DFT results

Calculations on Ta4AlC3 MAX phase with EV93 yield a density of states within about 0.4 eV of the Fermi energy of 0.317 states/eV per atom.
Calculations on a neutral Pd-on-Ga antisite (4-fold site) in SrPdAuGa2 in Cmme (30-atom cell) with r2SCAN yield a density of states within about 0.4 eV of the Fermi energy of 0.461 states/eV per atom.